Simulation summary

With a learned potential, in random cells that it relaxed and DFT didn't, we obtain for Ba2BiAlTe3Se2 in Pnma (pair: Se Te) an ordering energy ΔE$_{ord}$ from a machine-learned interatomic potential, in cells optimised with that potential and not with DFT of 16 meV/atom.